Task: estimate the a fit to the RPA's screening (on r²SCAN's bands) result for trigonal Zn2Ti3O8 (P3, #143).
Answer: screening parameter μ 1.33 Å⁻¹

Task: estimate the a fit to the RPA's screening (on r²SCAN's bands) result for cristobalite-like BPO4.
Answer: screening parameter μ 1.47 Å⁻¹

Task: estimate the a fit to the RPA's screening (on r²SCAN's bands) result for hexagonal AlPO4 (P-6m2, #187).
Answer: screening parameter μ 1.24 Å⁻¹

Q: What does a fit to the RPA's screening (on r²SCAN's bands) give for monoclinic B3NO6 (C2, #5)?
A: The screening parameter μ is 1.20 Å⁻¹.

Task: estimate the a fit to the RPA's screening (on r²SCAN's bands) result for monoclinic Rb3AsTeSeS2 (P21/c, #14).
Answer: screening parameter μ 1.11 Å⁻¹

Task: estimate the a fit to the RPA's screening (on r²SCAN's bands) result for trigonal InVO4 (P3121, #152).
Answer: screening parameter μ 1.26 Å⁻¹

Task: estimate the a fit to the RPA's screening (on r²SCAN's bands) result for tetragonal MgS (I4/mcm, #140).
Answer: screening parameter μ 1.17 Å⁻¹

Q: What does a fit to the RPA's screening (on r²SCAN's bands) give for rhombohedral SrO2 (R-3, #148)?
A: The screening parameter μ is 1.28 Å⁻¹.

Q: What does a fit to the RPA's screening (on r²SCAN's bands) give for orthorhombic LaMoN3 (Pna21, #33)?
A: The screening parameter μ is 1.44 Å⁻¹.

Task: estimate the a fit to the RPA's screening (on r²SCAN's bands) result for monoclinic K3SnOF5 (P21, #4).
Answer: screening parameter μ 1.39 Å⁻¹

Task: estimate the a fit to the RPA's screening (on r²SCAN's bands) result for orthorhombic LiSrP (Pnma, #62).
Answer: screening parameter μ 1.19 Å⁻¹

Q: What does a fit to the RPA's screening (on r²SCAN's bands) give for cubic KClO3 (P-43m, #215)?
A: The screening parameter μ is 1.33 Å⁻¹.

Task: estimate the a fit to the RPA's screening (on r²SCAN's bands) result for bridgmanite (MgSiO3) (Pnma).
Answer: screening parameter μ 1.54 Å⁻¹

Task: estimate the a fit to the RPA's screening (on r²SCAN's bands) result for tetragonal NbO(PO4) (P-4m2, #115).
Answer: screening parameter μ 1.37 Å⁻¹

Task: estimate the a fit to the RPA's screening (on r²SCAN's bands) result for triclinic Sb2Si3S6 (P-1, #2).
Answer: screening parameter μ 1.19 Å⁻¹

Task: estimate the a fit to the RPA's screening (on r²SCAN's bands) result for Ba2SrCa2(BO3)3Cl (C2221).
Answer: screening parameter μ 1.37 Å⁻¹

Task: estimate the a fit to the RPA's screening (on r²SCAN's bands) result for tetragonal ZnBeSi2N4 (I-4, #82).
Answer: screening parameter μ 1.48 Å⁻¹

Q: What does a fit to the RPA's screening (on r²SCAN's bands) give for monoclinic ZnBe2Si3N6 (Cm, #8)?
A: The screening parameter μ is 1.48 Å⁻¹.

Q: What does a fit to the RPA's screening (on r²SCAN's bands) give for orthorhombic Sr5Bi6NiO12Br6 (Amm2, #38)?
A: The screening parameter μ is 1.27 Å⁻¹.

Task: estimate the a fit to the RPA's screening (on r²SCAN's bands) result for α-PbO2-type GeO2 (Pbcn, #60).
Answer: screening parameter μ 1.53 Å⁻¹

Task: estimate the a fit to the RPA's screening (on r²SCAN's bands) result for SrCO3 (P-62m).
Answer: screening parameter μ 1.42 Å⁻¹

Q: What does a fit to the RPA's screening (on r²SCAN's bands) give for monoclinic Ca2SiO4 (Cm, #8)?
A: The screening parameter μ is 1.41 Å⁻¹.